DFT results

With DFT-r2SCAN, we obtain for SrGa$_2$(SeO$_3$)$_4$ (P$\bar{1}$) a field gradient Vzz (Sr) of 2.80 ×10²¹ V/m², a field gradient's asymmetry (Sr) of 0.49, a quadrupole coupling size (Sr) of 20.6 MHz and a highest NQR line (Sr) of 3.37 MHz.
With DFT-r2SCAN, we obtain for Y2CuGe6 (Amm2) a field gradient Vzz (Cu) of -1.03 ×10²¹ V/m², a field gradient's asymmetry (Cu) of 0.39, a quadrupole coupling size (Cu) of 5.46 MHz and a highest NQR line (Cu) of 2.80 MHz.
Calculations on C6H13NO3 (P-1) with r2SCAN+rVV10 yield a field gradient Vzz (N) of -3.51 ×10²¹ V/m², a field gradient's asymmetry (N) of 0.86, a quadrupole coupling size (N) of 1.74 MHz and a highest NQR line (N) of 1.67 MHz.
With DFT-r2SCAN, we obtain for Ti$_3$Pd$_4$Sn$_2$ (P$\bar{3}$m1) a field gradient Vzz (Sn) of -5.33 ×10²¹ V/m² and a field gradient's asymmetry (Sn) of 0.00.
Calculations on NdV$_2$O$_6$(IO$_3$) (Pbcm) with DFT-r2SCAN yield a field gradient Vzz (I) of -53.1 ×10²¹ V/m², a field gradient's asymmetry (I) of 0.08, a quadrupole coupling size (I) of 884 MHz and a highest NQR line (I) of 265 MHz.
With DFT-r2SCAN, we obtain for GaAsO$_3$ (Pcca) a field gradient Vzz (Ga) of -6.48 ×10²¹ V/m², a field gradient's asymmetry (Ga) of 0.67, a quadrupole coupling size (Ga) of 26.8 MHz, a highest NQR line (Ga) of 14.4 MHz, a field gradient Vzz (As) of -26.7 ×10²¹ V/m² and a field gradient's asymmetry (As) of 0.63.
Calculations on Na$_2$CeGeTe$_4$ (P2/m) with r2SCAN+rVV10 yield a field gradient Vzz (Ge) of 2.24 ×10²¹ V/m², a field gradient's asymmetry (Ge) of 0.27, a quadrupole coupling size (Ge) of 10.6 MHz and a highest NQR line (Ge) of 1.76 MHz.
Calculations on YMnAlO5 (Pbam) with r2SCAN+U yield a field gradient Vzz (Al) of 2.15 ×10²¹ V/m², a field gradient's asymmetry (Al) of 0.01, a quadrupole coupling size (Al) of 7.62 MHz and a highest NQR line (Al) of 2.29 MHz.
Calculations on La2GeS (R-3m) with r2SCAN+rVV10 yield a field gradient Vzz (La) of 1.26 ×10²¹ V/m², a field gradient's asymmetry (La) of 0.00, a quadrupole coupling size (La) of 6.28 MHz, a highest NQR line (La) of 1.35 MHz, a field gradient Vzz (Ge) of -0.22 ×10²¹ V/m² and a field gradient's asymmetry (Ge) of 0.00.
Calculations on TiIrP (Pnma) with DFT-r2SCAN yield a field gradient Vzz (Ti) of -2.58 ×10²¹ V/m², a field gradient's asymmetry (Ti) of 0.14, a quadrupole coupling size (Ti) of 15.4 MHz, a highest NQR line (Ti) of 3.30 MHz, a field gradient Vzz (P) of 1.10 ×10²¹ V/m² and a field gradient's asymmetry (P) of 0.10.
With DFT-r2SCAN, we obtain for LuAgOTe (P4/nmm) a field gradient Vzz (Ag) of -1.03 ×10²¹ V/m², a field gradient's asymmetry (Ag) of 0.00, a field gradient Vzz (Lu) of 23.7 ×10²¹ V/m², a field gradient's asymmetry (Lu) of 0.00, a quadrupole coupling size (Lu) of 1998 MHz and a highest NQR line (Lu) of 428 MHz.
Calculations on Pd$_9$In$_2$Sb (P4/mmm) with DFT-r2SCAN yield a field gradient Vzz (In) of 0.51 ×10²¹ V/m², a field gradient's asymmetry (In) of 0.00, a quadrupole coupling size (In) of 9.52 MHz, a highest NQR line (In) of 1.59 MHz, a field gradient Vzz (Sb) of 0.64 ×10²¹ V/m² and a field gradient's asymmetry (Sb) of 0.00.
Calculations on FrAmNb$_2$O$_7$ (Pmc2$_1$) with DFT-r2SCAN yield a field gradient Vzz (Fr) of 3.00 ×10²¹ V/m², a field gradient's asymmetry (Fr) of 0.02, a field gradient Vzz (Nb) of -4.16 ×10²¹ V/m², a field gradient's asymmetry (Nb) of 0.40, a quadrupole coupling size (Nb) of 32.2 MHz and a highest NQR line (Nb) of 5.29 MHz.
With r2SCAN+U+rVV10, we obtain for HgCrCl$_3$ (R$\bar{3}$) a field gradient Vzz (Cr) of 0.22 ×10²¹ V/m², a field gradient's asymmetry (Cr) of 0.00, a quadrupole coupling size (Cr) of 0.784 MHz, a highest NQR line (Cr) of 0.392 MHz, a field gradient Vzz (Cl) of -12.9 ×10²¹ V/m² and a field gradient's asymmetry (Cl) of 0.25.
Calculations on Au$_3$SnSb$_2$ (I4/mmm) with DFT-r2SCAN yield a field gradient Vzz (Sn) of 10.7 ×10²¹ V/m², a field gradient's asymmetry (Sn) of 0.00, a field gradient Vzz (Sb) of -8.83 ×10²¹ V/m², a field gradient's asymmetry (Sb) of 0.00, a quadrupole coupling size (Sb) of 116 MHz and a highest NQR line (Sb) of 34.8 MHz.
Calculations on Ag$_3$SeF (P2$_1$/c) with DFT-r2SCAN yield a field gradient Vzz (Se) of 9.85 ×10²¹ V/m², a field gradient's asymmetry (Se) of 0.92, a field gradient Vzz (F) of -2.66 ×10²¹ V/m² and a field gradient's asymmetry (F) of 0.79.
With r2SCAN+U+rVV10, we obtain for Fr$_2$LiCrCl$_6$ (P$\bar{3}$m1) a field gradient Vzz (Cr) of -0.076 ×10²¹ V/m², a field gradient's asymmetry (Cr) of 0.01, a quadrupole coupling size (Cr) of 0.276 MHz, a highest NQR line (Cr) of 0.138 MHz, a field gradient Vzz (Cl) of 11.3 ×10²¹ V/m² and a field gradient's asymmetry (Cl) of 0.24.
Calculations on CsAuI$_2$Br$_2$ (P2$_1$/c) with r2SCAN+rVV10 yield a field gradient Vzz (Cs) of 3.71 ×10²¹ V/m², a field gradient's asymmetry (Cs) of 0.91, a quadrupole coupling size (Cs) of 0.308 MHz, a highest NQR line (Cs) of 0.060 MHz, a field gradient Vzz (I) of 85.3 ×10²¹ V/m² and a field gradient's asymmetry (I) of 0.13.
With DFT-r2SCAN, we obtain for Ni2Se3 (P-31c) a field gradient Vzz (Se) of -7.15 ×10²¹ V/m² and a field gradient's asymmetry (Se) of 0.91.
With DFT-r2SCAN, we obtain for Y3Rh2Ge4 (C2/m) a field gradient Vzz (Rh) of 5.16 ×10²¹ V/m² and a field gradient's asymmetry (Rh) of 0.70.
With r2SCAN+rVV10, we obtain for Fr$_5$AgCl$_4$ (I4/mmm) a field gradient Vzz (Ag) of 0.39 ×10²¹ V/m² and a field gradient's asymmetry (Ag) of 0.00.
With DFT-r2SCAN, we obtain for KSb4F13 (I-4) a field gradient Vzz (K) of -2.63 ×10²¹ V/m², a field gradient's asymmetry (K) of 0.00, a quadrupole coupling size (K) of 3.84 MHz, a highest NQR line (K) of 1.92 MHz, a field gradient Vzz (Sb) of -36.6 ×10²¹ V/m² and a field gradient's asymmetry (Sb) of 0.11.
Calculations on SrAcNpN$_4$ (I4mm) with DFT-r2SCAN yield a field gradient Vzz (Sr) of -4.36 ×10²¹ V/m², a field gradient's asymmetry (Sr) of 0.00, a quadrupole coupling size (Sr) of 32.1 MHz, a highest NQR line (Sr) of 5.36 MHz, a field gradient Vzz (Ac) of -23.6 ×10²¹ V/m² and a field gradient's asymmetry (Ac) of 0.00.
Calculations on RhBi$_3$Te (P2$_1$/m) with r2SCAN+rVV10 yield a field gradient Vzz (Rh) of -2.42 ×10²¹ V/m², a field gradient's asymmetry (Rh) of 0.88, a field gradient Vzz (Te) of -39.4 ×10²¹ V/m² and a field gradient's asymmetry (Te) of 0.60.